{"compound": "BaMg₃Se₄", "space_group": "#221", "method": "r2SCAN meta-GGA", "mean electron mass [m_e]": 0.22}
{"compound": "Pb₂TeI₂", "space_group": "#166", "method": "GLLB-SC", "mean electron mass [m_e]": 0.27}
{"compound": "Li2GeS3", "space_group": "Cc", "method": "HSE06 hybrid DFT", "remark": "doubtful", "mean electron mass [m_e]": 1.13}
{"compound": "LaGeNO₂", "space_group": "#74", "method": "TASK", "mean electron mass [m_e]": 0.55}
{"compound": "BaAg₂GeSSe₃", "space_group": "#1", "method": "r2SCAN+D3(BJ)", "mean electron mass [m_e]": 0.22}
{"compound": "CsRbCaThSe4", "space_group": "P2/m", "method": "r2SCAN+rVV10", "mean electron mass [m_e]": 0.65}
{"compound": "K₃Ta₂SbO₉", "space_group": "#164", "method": "r2SCAN meta-GGA", "mean electron mass [m_e]": 0.90}
{"compound": "Pb₂AlNbO₆", "space_group": "#225", "method": "DFT-LDA", "mean electron mass [m_e]": 0.55}
{"compound": "LiTlSSe", "space_group": "#24", "method": "TASK", "mean electron mass [m_e]": 0.37}
{"compound": "CsRbSeF6", "space_group": "P3m1", "method": "HSE06 hybrid DFT", "mean electron mass [m_e]": 1.51}
{"compound": "LiZn₂GaO₄", "space_group": "#121", "method": "DFT (PBEsol)", "mean electron mass [m_e]": 0.27}
{"compound": "Sc3H2FBr3I3", "space_group": "Cm", "method": "HSE06+D3(BJ)", "mean electron mass [m_e]": 1.72}
{"compound": "LaYTl₂Te₃S", "space_group": "#6", "method": "DFT (PBEsol)", "remark": "doubtful", "mean electron mass [m_e]": 0.66}
{"compound": "Ba₂La₂O₂SeS₂", "space_group": "#12", "method": "TM", "mean electron mass [m_e]": 0.68}
{"compound": "NiSe₆Br₂", "space_group": "#2", "method": "rVV10", "remark": "doubtful", "mean electron mass [m_e]": 0.99}
{"compound": "HgPbSe₂", "space_group": "#26", "method": "DFT (PBEsol)", "mean electron mass [m_e]": 0.45}